compound & space group & system & theory & result \\
\hline
Ti3Mo3C2N4 & #164 & applied [11-20]–[1-100] shear of +2.4% & PET-OMat-S (machine-learned potential) & strain energy per atom 2.696 meV/atom; shear stress τ 3.541 GPa \\
TiSi3C4 & #115 & - & GFN1-xTB (tight binding) & calculated E_g^dir 0.919 eV \\